Simulation summary

SiO$_2$ (amorphous, dried, strained and exposed Si, free OH: 1.4/nm²), C atom (bonded to H and 2 N; C-N 1.33 Å) of intact adsorbed 1,2,4-triazole, adsorption density 0.69 nm⁻²
functional: r²SCAN ΔSCF on r²SCAN+rVV10 geometries
remark: its lab check passed, but had no case like this; one small patch, and a learned potential made the glass; the surface is metastable, as it has a lower form; less sure, as electrons probably drifted into a level that the hole pulls down
core-level C 1s binding energy (from the vacuum level of the adsorbate-free surface, calibrated to one measured line): 294.30 eV